First-principles data

orthorhombic Ca2CdPSb (space group Cmc2_1, no. 36); DFT-r2SCAN; density ρ 4.35 g/cc; energy above the lowest-energy combination of other phases 19 meV/atom; cohesive energy Ec 3.24 eV atom⁻¹
In3AlAs4 (space group P-43m), Pt on In's site; the study of a defect (r2SCAN+rVV10, along one configuration coordinate); full width at half maximum of the defect emission at room temperature 0.24 eV; HR factor of the defect 10.3
tetragonal Be16OS7Se8 (space group I-42m, no. 121); r2SCANh; average volume per atom 15.1 A^3/atom
MoNi4 (space group I4/m), (110) surface, no spin; DFT-r2SCAN; electron work function 4.54 eV